Simulation summary

vdW-DF-cx predicts that Fe3Ni2(001) (Immm) (20.0 Å film) has a density of states within about 0.2 eV of the Fermi energy of 0.922 states/eV per atom, a spin polarisation in the vicinity of the Fermi level of -53.87 % and a largest atomic spin magnetic moment of 2.621 μ_B. GGA-PBE predicts that BeSnAs2 (R3m) has an incompressibility of 59 GPa. GGA-PBEsol predicts that TiVSi4(110) (F222) (8.1 Å film) has a mean NN distance of 2.454 Å, a vertical distance between the film's topmost and bottommost nuclei of 7.033 Å and a minimum distance between any two atoms of 2.399 Å. GGA-PBEsol gives a sheet of In8Te4SeS3 (remark: doubtful) an ionization potential (IP) of 5.1 eV.